Al on Ru's site in a stack of amorphous HfO2 between Ru(0001) electrodes (interface 1, electrode-side interfacial plane, coordination 1 Hf + 9 Ru, 10.5×10^13 cm^-2) was studied in r2SCAN (remark: one site in one model), where its Al–Ru bond length, the shortest bond of the Al atom equals 2.51 angstrom and its net atomic charge of Al from Bader analysis equals 1.45 e.